crystal	symmetry	system	theory	remark	result
Ta5W6Mo	Immm	(001) surface, 13.5 Å film	PBEsol	-	density of states N(E) averaged over approximately EF ± 0.2 eV 0.696 states/eV per atom
(1 1 0)-oriented Mn3IrSi surface	P2_13, No. 198	thickness t = 8.8 Å	GAM	-	density of states N(E) averaged over approximately EF ± 0.2 eV 0.879 states/eV per atom; spin polarization near EF -24.78 %; maximum local spin moment 3.676 Bohr magnetons
PdAgF4	-	(100) film, about 11 Å thick ({110} on the underlying tetragonal axes)	PBEsol	-	density of states N(E) averaged over approximately EF ± 0.2 eV 0.345 states/eV per atom
(1 0 0)-oriented LaGaAl3 surface	I4mm, No. 107	thickness t = 10.6 Å	BEEF-vdW	doubtful	density of states N(E) averaged over approximately EF ± 0.2 eV 0.547 states/eV per atom
LaZnSi	P63/mmc	(11-20) surface, 8.3 Å film	HSE06	-	density of states N(E) averaged over approximately EF ± 0.2 eV 0.514 states/eV per atom
(1 0 0)-oriented Sc6Zr2O surface	C2/m, No. 12	thickness t = 17.4 Å	r²SCAN	-	density of states N(E) averaged over approximately EF ± 0.2 eV 1.132 states/eV per atom
(1 0 0)-oriented HfNbN2 surface	Pbcm, No. 57	thickness t = 12.2 Å	r2SCAN+SOC	-	density of states N(E) averaged over approximately EF ± 0.2 eV 0.420 states/eV per atom
(1 0 0)-oriented Mn3Pd7 surface	C2/m, No. 12	thickness t = 13.6 Å	HSE06	not the ground state	density of states N(E) averaged over approximately EF ± 0.2 eV 0.344 states/eV per atom; spin polarization near EF -39.19 %; maximum local spin moment 4.507 Bohr magnetons
(1 0 0)-oriented InAl8 surface	I4/mmm, No. 139	thickness t = 17.6 Å	LDA	-	density of states N(E) averaged over approximately EF ± 0.2 eV 0.411 states/eV per atom
(1 1 0)-oriented DyPtSb surface	F-43m, No. 216	thickness t = 4.6 Å	PBEsol+SOC	-	density of states N(E) averaged over approximately EF ± 0.2 eV 2.874 states/eV per atom; maximum local spin moment 4.481 Bohr magnetons; max. abs. orbital moment on a single atom 2.922 Bohr magnetons
(1 0 0)-oriented Hf2TiCrN4 surface	I-4m2, No. 119	thickness t = 8.8 Å	r2SCAN+rVV10	-	density of states N(E) averaged over approximately EF ± 0.2 eV 0.246 states/eV per atom; spin polarization near EF 1.94 %; maximum local spin moment 3.110 Bohr magnetons
(0 1 0)-oriented InGeTe3 surface	P2_1/m, No. 11	thickness t = 6.4 Å	WC	doubtful	density of states N(E) averaged over approximately EF ± 0.2 eV 0.604 states/eV per atom